Within PET-OMat-S (machine-learned potential), L12 Pt3Ti (+2% strain along [111], no Poisson relaxation) (remark: without LO-TO splitting) is found to have a highest Γ-point phonon frequency of 167 cm⁻¹.
InZr3 (space group P6_3/mmc) was studied in DFT (r2SCAN) (remark: without LO-TO splitting), where its highest Γ-point phonon frequency equals 204 cm⁻¹.